Computed values

Ga2GeTe (#122) / an optimally tuned hybrid with spin-orbit coupling / calculated band gap: 1.04 eV
Ga4CdP4S (#8) / MPB, on r²SCAN with the gap of HSE06 / minimum waveguide pitch (two guides, λ = 1550 nm): 1283 nm
Hg3BeSe4 (I-42m) / r²SCAN+rVV10 / atomic volume: 25.3 Å³/atom
CrSc3O6 (#148) / r²SCAN+U / shear modulus of elasticity: 87.1 GPa / tensile modulus: 227 GPa
Ta3O7F (#35) / r²SCANh / atomic volume: 12.0 Å³/atom
Al2Ga2Sr (#139) / phonons alone in r²SCAN, at 300 K / electron MFP at room temperature (r²SCAN, incl. SOC correction if any): 9.1 nm / ρph(300 K): 25.64 micro-ohm cm
hexagonal InNi3 / r²SCAN, at 300 K with vibrations / mean atomic volume at room temperature (r²SCAN, lattice vibrations included): 12.85 Å³/atom
Cs2Li2TiO4 (P-1) / HSE06 / calculated smallest valence-to-conduction band separation at the same k-point: 5.70 eV / calculated band gap including spin-orbit coupling: 5.58 eV
ZnY5Te4 (#87) / r²SCAN / room-temperature resistivity: 53.8 micro-ohm cm
Hg8In (I4/mmm) / vdW-DF-cx / magnetization M: 0.00 μB per atom
Cd2SiS4 (#82), temperature: 300 / r²SCAN+rVV10 / c-axis κ_lat at room temperature from first-principles Boltzmann transport (r²SCAN): 3.73 W m⁻¹ K⁻¹
Pm2Se5 (#63) / Meep, on r²SCAN / 365 nm extinction ratio as a wire-grid polarizer: 11.4 dB / WGP transmittance at 365 nm: 75 %
SnMgNa2S4 (#10) / r²SCAN+rVV10 / ρ_calc: 3.30 g cm⁻³ / formation energy with respect to competing phases: 3 meV per atom / cohesive energy of the solid: 3.69 eV/atom
Os2TaSc (#225) / Eliashberg theory (on r²SCAN's linear response, with PBEsol's spin-orbit correction) / linear specific heat coefficient γel (r2SCAN, incl. any SOC correction): 0.82 mJ/(mol K²) / anisotropic Migdal–Eliashberg critical temperature Tc (r²SCAN, SOC-corrected where applicable): 0.0 K / dimensionless e-ph coupling constant: 0.05 / Tc from the isotropic Eliashberg equations using r2SCAN with any SOC correction applied: 0.0 K / λep⟨(ħω)²⟩ in r²SCAN, including any correction for spin–orbit coupling: 26 meV² / electron-phonon-coupling-weighted log-average phonon energy: 19.7 meV
NaTlS3 (Cm) / G0W0 with the Wannier-Mott model (from r²SCAN) (remark: estimated for the indirect exciton, with the direct one at 2.41 eV, and with the binding by the Wannier-Mott model) / calculated optical band gap (G0W0-BSE): 2.21 eV
TiZrC (#74) / r²SCAN / enthalpy of formation: -0.71 eV/atom